Q: What does r2SCAN+D3(BJ) give for monoclinic HfS$_6$TiZr (space group No. 8) (remark: doubtful: the cell and its end members may not have kept one structure)?
A: The energy of mixing from HfZr2S6 and HfTi2S6 in the C2/m structure is 9.387 meV/atom.